Cs3TeO4F (space group I4/mcm)
functional: SevenNet-0 (machine-learned potential)
minimum optical phonon frequency ω_min at the Γ point (imaginary modes negative): 18.39 cm^-1

AgSb2PSe2 (space group I-4m2)
functional: PET-OMat-S (machine-learned potential)
remark: doubtful: it relaxed to a cell whose proportions differ from the given one's by over 8%
minimum optical phonon frequency ω_min at the Γ point (imaginary modes negative): 37.32 cm^-1

TiBaSe3 (space group P3m1), strained +3% in shear between [0001] and [11-20]
functional: PBEsol
minimum optical phonon frequency ω_min at the Γ point (imaginary modes negative): 77.12 cm^-1

IrSeSO8 (space group Cm)
functional: MACE-MPA-0+D3(BJ) (machine-learned potential)
minimum optical phonon frequency ω_min at the Γ point (imaginary modes negative): 44.41 cm^-1

Ni4CuAl3 (space group Pmmm)
functional: SevenNet-0 (machine-learned potential)
minimum optical phonon frequency ω_min at the Γ point (imaginary modes negative): 70.39 cm^-1

Zn2Ir2TiHfMg2 (space group P-4m2)
functional: HSE06
minimum optical phonon frequency ω_min at the Γ point (imaginary modes negative): 62.14 cm^-1

TaNiAgAl (space group F-43m)
functional: HSE12
minimum optical phonon frequency ω_min at the Γ point (imaginary modes negative): 145.1 cm^-1

ZnHg2S3 (space group Cc)
functional: Stillinger-Weber (force field)
minimum optical phonon frequency ω_min at the Γ point (imaginary modes negative): 58.12 cm^-1

SiHBr3 (space group P63)
functional: r2SCAN+D3(BJ)
minimum optical phonon frequency ω_min at the Γ point (imaginary modes negative): 31.95 cm^-1

BaPbO2 (space group P4/mmm)
functional: HSE06
minimum optical phonon frequency ω_min at the Γ point (imaginary modes negative): -272.2 cm^-1

Au8Mo (space group I4/mmm)
functional: MACE-MPA-0 (machine-learned potential)
remark: doubtful: it relaxed to a cell whose proportions differ from the given one's by over 8%
minimum optical phonon frequency ω_min at the Γ point (imaginary modes negative): 56.18 cm^-1

Al8Te3Se (space group Amm2)
functional: PBEsol
minimum optical phonon frequency ω_min at the Γ point (imaginary modes negative): -144.9 cm^-1